Relaxed structures from a DFT study of the reaction CH3* + H* → CH4(g) (recombinative desorption) at facing atoms of two dimer rows (Ge-CH3 and Sn-H) on otherwise H-covered Ge(001)-2×1

They can include metastable forms and reference structures, such as a clean host or a free molecule. Learned potentials proposed many of the starting structures, and made any amorphous part.

A slab (CGe111H50Sn), relaxed in r2SCAN+rVV10 with the first 64 atoms held:
163
Lattice="16.001 0 0 0 16.001 0 0 0 25" pbc="T T F"
H 2 0.829 6
H 6 0.829 6
H 10.001 0.829 6
H 14.001 0.829 6
H 2 3.171 6
H 6 3.171 6
H 10.001 3.171 6
H 14.001 3.171 6
H 2 4.829 6
H 6 4.829 6
H 10.001 4.829 6
H 14.001 4.829 6
H 2 7.171 6
H 6 7.171 6
H 10.001 7.171 6
H 14.001 7.171 6
H 2 8.83 6
H 6 8.83 6
H 10.001 8.83 6
H 14.001 8.83 6
H 2 11.172 6
H 6 11.172 6
H 10.001 11.172 6
H 14.001 11.172 6
H 2 12.83 6
H 6 12.83 6
H 10.001 12.83 6
H 14.001 12.83 6
H 2 15.172 6
H 6 15.172 6
H 10.001 15.172 6
H 14.001 15.172 6
Ge 2 2 7
Ge 6 2 7
Ge 10.001 2 7
Ge 14.001 2 7
Ge 2 6 7
Ge 6 6 7
Ge 10.001 6 7
Ge 14.001 6 7
Ge 2 10.001 7
Ge 6 10.001 7
Ge 10.001 10.001 7
Ge 14.001 10.001 7
Ge 2 14.001 7
Ge 6 14.001 7
Ge 10.001 14.001 7
Ge 14.001 14.001 7
Ge 0 2 8.414
Ge 4 2 8.414
Ge 8.001 2 8.414
Ge 12.001 2 8.414
Ge 0 6 8.414
Ge 4 6 8.414
Ge 8.001 6 8.414
Ge 12.001 6 8.414
Ge 0 10.001 8.414
Ge 4 10.001 8.414
Ge 8.001 10.001 8.414
Ge 12.001 10.001 8.414
Ge 0 14.001 8.414
Ge 4 14.001 8.414
Ge 8.001 14.001 8.414
Ge 12.001 14.001 8.414
Ge 4.031 0 9.821
Ge 7.97 0 9.821
Ge 12.03 0 9.821
Ge 15.965 0 9.819
Ge 4.027 4.001 9.825
Ge 7.972 3.999 9.819
Ge 12.03 3.999 9.82
Ge 15.971 4.001 9.824
Ge 4.032 8 9.825
Ge 7.968 8.001 9.825
Ge 12.034 8 9.823
Ge 15.975 8.001 9.829
Ge 4.027 12 9.825
Ge 7.972 12.003 9.819
Ge 12.03 12.001 9.82
Ge 15.971 12 9.824
Ge 1.996 0 11.141
Ge 9.999 0 11.149
Ge 10 4.002 11.149
Ge 10.002 8.001 11.148
Ge 10.001 12 11.149
Ge 1.997 4.009 11.16
Ge 2.007 8 11.163
Ge 1.997 11.991 11.16
Ge 6.002 0 11.317
Ge 13.998 0 11.318
Ge 6.004 3.994 11.31
Ge 13.997 3.998 11.315
Ge 5.998 8.001 11.327
Ge 14.003 8 11.323
Ge 6.004 12.007 11.31
Ge 13.998 12.003 11.315
Ge 1.995 1.997 12.506
Ge 9.999 2.001 12.512
Ge 2.006 6.007 12.539
Ge 10.003 6.002 12.513
Ge 2.006 9.994 12.539
Ge 10.003 10 12.513
Ge 1.996 14.004 12.506
Ge 9.999 14 12.512
Ge 6.001 1.998 12.778
Ge 13.997 2 12.779
Ge 6.015 5.985 12.774
Ge 13.997 5.993 12.779
Ge 6.015 10.015 12.774
Ge 13.997 10.008 12.778
Ge 6.001 14.003 12.779
Ge 13.997 14.001 12.779
Ge 0.114 1.997 14.067
Ge 3.879 1.977 14.061
Ge 8.117 2 14.071
Ge 11.881 2 14.071
Ge 3.913 5.931 14.075
Ge 0.104 5.998 14.08
Ge 8.123 6.008 14.072
Ge 11.883 6.002 14.073
Ge 0.104 10.003 14.08
Ge 8.123 9.993 14.072
Ge 11.884 9.999 14.073
Ge 3.913 10.069 14.076
Ge 0.114 14.004 14.067
Ge 3.879 14.023 14.061
Ge 8.117 14.001 14.071
Ge 11.881 14.001 14.071
Ge 0.748 0 15.331
Ge 3.241 0 15.33
Ge 8.752 0 15.332
Ge 11.247 0 15.332
Ge 0.751 3.992 15.332
Ge 3.247 3.954 15.329
Ge 8.752 4.002 15.328
Ge 11.248 4 15.332
Ge 11.239 8.001 15.331
Ge 0.751 12.008 15.332
Ge 3.247 12.046 15.329
Ge 8.752 11.999 15.328
Ge 11.248 12 15.332
Ge 0.608 8 15.39
Ge 8.736 8 15.362
Sn 3.271 8 15.536
H 0.21 -0.001 16.773
H 3.784 0 16.77
H 8.216 0 16.775
H 11.783 0 16.775
H 0.221 3.983 16.777
H 3.785 3.962 16.77
H 8.219 3.997 16.772
H 11.781 3.999 16.775
H 11.782 8.001 16.773
H 15.927 8 16.769
H 0.22 12.017 16.777
H 3.785 12.04 16.77
H 8.218 12.003 16.772
H 11.782 12.003 16.775
H 3.891 8.001 17.143
H 6.938 8.011 17.162
C 8.028 8 17.196
H 8.363 7.106 17.72
H 8.38 8.884 17.728
